HfMoPt4Si6 (space group Pm), Ga substituting for Si (next to 2 Hf, 2 Mo and 2 Pt), 1 in 12 by r²SCAN → cell length a 5.538 Å, lattice parameter b 3.565 Å, unit cell dimension c 9.396 Å, mean distance between the dopant and its 6 nearest neighbours 2.601 Å, volumetric strain based on volume per atom 0.728 %
delafossite AgInO2 (space group R-3m), Pd substituting for In, 1 in 7 by r²SCAN → cell length a 3.264 Å, unit cell dimension c 18.94 Å, mean distance between the dopant and its 6 nearest neighbours 2.113 Å, volumetric strain based on volume per atom -1.294 %
Pt2Ni3Cu5 (space group P-6m2), substitutional Au impurity at the Pt site (Au_Pt), 16.7% Au doping by PBEsol → cell length a 2.599 Å, unit cell dimension c 20.74 Å, mean distance between the dopant and its 12 nearest neighbours 2.654 Å, volumetric strain based on volume per atom 0.618 %
CuAl7 (space group P1) by r²SCAN → cell length a 2.810 Å, lattice parameter b 4.781 Å, unit cell dimension c 9.524 Å
InAl5P5Sb (space group Cm) by r²SCAN → cell length a 13.27 Å, lattice parameter b 3.997 Å, unit cell dimension c 11.32 Å
AuGa2Se4 (space group P-42m) by r²SCAN → cell length a 5.334 Å, unit cell dimension c 6.162 Å
A15 V3Ge, substitutional Cr impurity at the vanadium site (Cr_V), 1/24 substitution by r²SCAN → cell length a 4.727 Å, mean distance between the dopant and its 14 nearest neighbours 2.734 Å, volumetric strain based on volume per atom -0.555 %
LuTaO4 (space group P21/c), Hf substituting for Ta, 1 in 8 by r²SCAN → cell length a 7.498 Å, lattice parameter b 5.231 Å, unit cell dimension c 7.487 Å, mean distance between the dopant and its 6 nearest neighbours 2.077 Å, volumetric strain based on volume per atom 0.137 %
In2S2Te (space group I41md) by r²SCAN → cell length a 7.626 Å, unit cell dimension c 11.08 Å
IrN2 (space group P21/c), substitutional Pt impurity at the Ir site (Pt_Ir), 1/12 substitution by r²SCAN → cell length a 4.845 Å, lattice parameter b 4.898 Å, unit cell dimension c 4.878 Å, mean distance between the dopant and its 6 nearest neighbours 2.089 Å, volumetric strain based on volume per atom 0.572 %
Cd4MnSe4Te (space group I-4) by r²SCAN → cell length a 9.743 Å, unit cell dimension c 6.156 Å
AgAlO2 (space group Pna21), Fe substituting for Al, 1 in 8 by r²SCAN → cell length a 5.421 Å, lattice parameter b 6.982 Å, unit cell dimension c 5.444 Å, mean distance between the dopant and its 4 nearest neighbours 1.874 Å, volumetric strain based on volume per atom 1.161 %